When Pm-3m Ca3SnO(110) on F-43m AlSb(110) is calculated with r2SCAN+rVV10, the work of separation is 0.925 J/m², the shortest distance across is 2.75 Å and the interface dipole is -2.20 eV.
We ran DFT (r2SCAN) on amorphous Al2O3 with a GaSi overlayer (remark: a learned potential made the glass) and found that its work function of the parted electrode is 4.32 eV and its unrelaxed work of separation is 1.20 J/m².
We ran HSE06 with r2SCAN's spin-orbit shift on the 2D heterostructure MgCl2/MoO3 and found that its theoretical lower sheet's gap is 3.04 eV and its theoretical upper sheet's gap is 7.44 eV.
When rhombohedral CuAlO2 (01-12) with a rhombohedral InSe (0001) overlayer is calculated with r2SCAN+rVV10, the work of separation is 0.331 J/m², the shortest distance across is 2.99 Å and the interface dipole is 0.0219 eV.